DFT results

DD-r²SCAN run on alpha-Al2O3, V_O–Ga_Al center, μ_tot(q = +2) = 0 μB, μ_tot(q = +1) = 1 μB, q = +1 in a metastable atomic configuration (remark: one charge is never the lowest (negative U); such values missed their lab check) finished: emission width at 0 K (electron capture at charge +2) = 0.75 eV, emission width at 0 K (hole capture at charge +1) = 0.76 eV
hybrid DFT (HSE06) run on monoclinic HfO2 (space group P21/c), W on Hf's site next to a vacancy of Hf, net spin 0 μB at charge -2 and 1 μB at charge -3 (remark: such values missed their lab check) finished: emission width at 0 K (electron capture at charge -2) = 0.51 eV
HISS run on β-Ga2O3 (space group C2/m), O_i defect, total spin moment of 1 μB in the +1 charge state and 0 μB in the 0 charge state (remark: such values missed their lab check) finished: emission width at 0 K (electron capture at charge +1) = 0.62 eV
hybrid DFT (HSE06) run on AlN, Os_Al defect, total spin moment of 2 μB in the +3 charge state and 1 μB in the +2 charge state (remark: such values missed their lab check) finished: emission width at 0 K (electron capture at charge +3) = 0.46 eV
DD-r²SCAN run on β-Si3N4 (space group P63/m), Ti on Si's site next to interstitial H, net spin 0 μB at charge -1 and 1 μB at charge -2 (remark: such values missed their lab check) finished: emission width at 0 K (electron capture at charge -1) = 0.60 eV, emission width at 0 K (hole capture at charge -2) = 0.59 eV
HISS run on C (space group Fd-3m), B on C's site next to a vacancy of C, net spin 1 μB at charge 0 and 2 μB at charge -1 (remark: such values missed their lab check) finished: emission width at 0 K (electron capture at charge 0) = 0.26 eV, emission width at 0 K (hole capture at charge -1) = 0.27 eV
hybrid DFT (HSE06) run on Si, Si_i–Au_Si center, μ_tot(q = 0) = 1 μB, μ_tot(q = -1) = 0 μB, q = -1 in a metastable atomic configuration (remark: it has rearranged away from the named sites; one charge is never the lowest (negative U); such values missed their lab check) finished: emission width at 0 K (hole capture at charge -1) = 0.04 eV
DD-r²SCAN run on cubic Y2O3, Ni_Y defect, on Y bonded to 6 O at 2.28 Å on average, magnetization 0 μB per cell at charge +1 and 1 μB per cell at charge 0 (remark: such values missed their lab check) finished: emission width at 0 K (electron capture at charge +1) = 0.50 eV